We ran vdW-DF3-opt2 on iridium incorporated on the tin sublattice in hexagonal Ti3Sn (site fraction 1/6) and found that its DOS near E_F (about ±0.4 eV) is 1.264 states/eV per atom.